the Fe-Pd-Pt compound Fe12PdPt3 in #229 was studied in DFT-r2SCAN, where its formation energy equals -0.12 eV/atom.
The neutral point defect Li_i in barium zirconium titanium oxide (Ba2ZrTiO6) in #225 (40-atom cell, μi = μi(pure element)) was studied in mBEEF (remark: doubtful: it includes the strain energy of another functional's geometry), where its formation energy equals 1.20 eV.
Within DFT-HSE06, the point defect Br_Se in Ag2 Be1 Ge1 Se4 in #82 (1 out of 16) is found to have a calculated widest gap near the Fermi level of 0.780 eV, a calculated gap between filled and empty levels of 0.780 eV, a net spin moment of the cell of 1 μB and a largest spin moment on one atom of 0.230 μB.
Within TM, a neutral S-on-Pt antisite (next to 3 S and 3 Se) in SnPt3S4Se4 in Cm (36-atom cell, from the pure elements) (remark: doubtful: it includes the strain energy of another functional's geometry) is found to have a formation energy of 2.28 eV.